bare TiN(100) surface, surface Ti atom (bonded to 5 N, and to Cl of the adsorbate; 0.1 Å below the adsorbate-free surface's top heavy atom) beside the adsorbed product of the step AlMe2Cl → AlMeCl* + Me*, θ = 0.86 nm⁻²
functional: PBEsol ΔSCF on r²SCAN+rVV10 geometries
remark: its lab check passed, but had no case like this; the program warned about the relaxation's electronic state; the product may have lower forms
Ti 2p3/2 binding energy shift relative to the substrate peak: 0.11 eV

clean C54 TiSi₂(001) surface, surface Ti atom (bonded to H and 7 Si, and to C of the adsorbate; level with the adsorbate-free surface's top heavy atom) beside intact adsorbed SiH3(NiPr2), θ = 0.64 nm⁻²
functional: PBEsol ΔSCF on r²SCAN+rVV10 geometries
remark: its lab check passed, but had no case like this; the thin slab distorts; the surface is metastable, as it has a lower form; a bond of the surface opens
Ti 2p3/2 binding energy shift relative to the substrate peak: 0.50 eV

TiO₂(001) (anatase, hydroxylated, terminal OH at 4.7 nm⁻²), Ti atom (in C12H30N3Ti; bonded to 3 N, and to O of the surface) of the adsorbed product of the step O-H* + Ti(NEt2)4 → O-Ti(NEt2)3* + HNEt2, θ = 0.78 nm⁻²
functional: HSE06 ΔSCF on r²SCAN+rVV10 geometries
remark: not checked against measurements; the real surface's full reconstruction is left out; the product may have lower forms; less sure for a transition metal in a compound
core-level Ti 2p3/2 binding-energy shift (relative to Ti bonded to 4 N in gaseous Ti(NEt2)4): 0.38 eV

bare NiSi(010), in the setting Pnma, whose b is the shortest axis, Ti atom (in I2Ti; bonded to 2 I, and to 3 Si and 3 Ni of the surface) of reacted TiI4 (split into I2Ti (on Ni and Si), I (on Si) and I (on Ni)), coverage 0.89 per nm²
functional: RPBE ΔSCF on r²SCAN+rVV10 geometries
remark: not checked against measurements; the thin slab distorts; the surface is metastable, as it has a lower form; other products may be lower; less sure for a transition metal in a compound
core-level Ti 2p3/2 binding-energy shift (relative to Ti bonded to 4 I in gaseous titanium tetraiodide, after adding the adsorbate-free surface's work function): -4.07 eV

clean Ta(110) surface, Ti atom (in Cl2Ti; bonded to 2 Cl, and to 3 Ta of the surface) of the adsorbed product of the step TiCl3* → TiCl2* + Cl* (earlier: TiCl4 dissociates at its bond to Cl), θ = 0.81 nm⁻²
functional: r²SCAN ΔSCF on r²SCAN+rVV10 geometries
remark: not checked against measurements; may be in another magnetic state; the product may have lower forms; may include a change of magnetic state; less sure for a transition metal in a compound
shift in Ti 2p3/2 core ionisation energy (binding energy plus adsorbate-free surface work function) relative to titanium attached to 4 Cl in TiCl₄ gas: -7.15 eV
final-state (FS) term of the Ti 2p3/2 CLS (ref. Ti bound to 4 Cl in TiCl₄ gas, adsorbate-free surface WF added): -4.70 eV

half-monolayer (2×1) phase of O in triply coordinated sites on W(110), Ti atom (in C6H18N3Ti; bonded to 3 N, and to 2 O of the surface) of the adsorbed product of the step Ti(NMe2)4 → Ti(NMe2)3* + NMe2*, θ = 0.88 nm⁻²
functional: r²SCAN ΔSCF on r²SCAN+rVV10 geometries
remark: not checked against measurements; the product may have lower forms; less sure for a transition metal in a compound
core-level Ti 2p3/2 binding-energy shift (relative to Ti bonded to 4 N in gaseous Ti(NMe2)4, after adding the adsorbate-free surface's work function): -0.16 eV
initial-state part of the Ti 2p3/2 shift (relative to Ti bonded to 4 N in gaseous Ti(NMe2)4, after adding the adsorbate-free surface's work function): 2.46 eV
final-state (screening) part of the Ti 2p3/2 shift (relative to Ti bonded to 4 N in gaseous Ti(NMe2)4, after adding the adsorbate-free surface's work function): -2.62 eV

bare GaN(10-10) surface, Ti atom (bonded to 4 N, and to N of the surface) of intact adsorbed Ti(NMe2)4, θ = 1.01 nm⁻²
functional: PBEsol ΔSCF on r²SCAN+rVV10 geometries
remark: not checked against measurements; partly dissociated, with a bond stretched by over 18%; less sure, as electrons probably drifted into a level that the hole pulls down; less sure for a transition metal in a compound
core-level Ti 2p3/2 binding-energy shift (relative to Ti bonded to 4 N in gaseous Ti(NMe2)4): 0.94 eV

Si0.5Ge0.5(100), with OH on each dimer's Si and H on its Ge, on alternate sides of the row, Ti atom (in C6H18N3Ti; bonded to 3 N, and to O of the surface) of the adsorbed product of the step O-H* + Ti(NMe2)4 → O-Ti(NMe2)3* + HNMe2, coverage 0.82 per nm²
functional: PBEsol ΔSCF on r²SCAN+rVV10 geometries
remark: not checked against measurements; one random arrangement of the alloy; the product may have lower forms; less sure, as electrons probably drifted into a level that the hole pulls down; less sure for a transition metal in a compound
core-level Ti 2p3/2 binding-energy shift (relative to Ti bonded to 4 N in gaseous Ti(NMe2)4): -0.48 eV

a-SiO₂ (4.1 OH/nm²), Ti atom (in a molecule with no bond to the surface; bonded to 4 Br) of intact adsorbed TiBr4, θ = 0.69 nm⁻²
functional: PBEsol ΔSCF on r²SCAN+rVV10 geometries
remark: not checked against measurements; one small patch, and a learned potential made the glass; the surface is metastable, as it has a lower form; less sure for a transition metal in a compound
Ti 2p3/2 core-level shift with respect to Ti bound to 4 Br atoms in gaseous TiBr₄: -0.70 eV